LiBa$_{2}$OsN$_{4}$ [P2$_{1}$/m] / r2SCAN / mean atomic volume: 17.2 Å^3/atom
MnNi3 [Pmmn] / r2SCAN / interband imaginary permittivity ε″ at 0.5 eV: 49 / interband imaginary permittivity ε″ at 0.75 eV: 35 / interband imaginary permittivity ε″ at 1 eV: 37 / interband imaginary permittivity ε″ at 1.25 eV: 31 / interband imaginary permittivity ε″ at 1.5 eV: 30 / interband imaginary permittivity ε″ at 2 eV: 21
CaMg$_{2}$ [I4/mmm] / r2SCAN / (ρλ)_max (worst transport axis): 14.5 ×10⁻¹⁶ Ω m²
Cu$_{3}$AgIn [C2/m] / r2SCAN / closest Cu–Cu contact distance: 2.43 Å / nearest-neighbour Cu–In distance: 2.66 Å / closest Ag–Ag contact distance: 2.82 Å